{"formula": "Fe₂MnGa", "sg": "Immm", "xc": "r2SCAN", "elastic stiffness constant C11 [GPa]": 133, "elastic stiffness constant C12 [GPa]": 145, "elastic stiffness constant C13 [GPa]": 81.9, "elastic stiffness constant C22 [GPa]": 263, "elastic stiffness constant C23 [GPa]": 46.7, "elastic stiffness constant C33 [GPa]": 221}
{"formula": "Ca2Pd2Ge3", "sg": "Cmcm", "xc": "r2SCAN", "elastic stiffness constant C44 [GPa]": 56.8, "elastic stiffness constant C55 [GPa]": 50.6, "elastic stiffness constant C66 [GPa]": 39.0}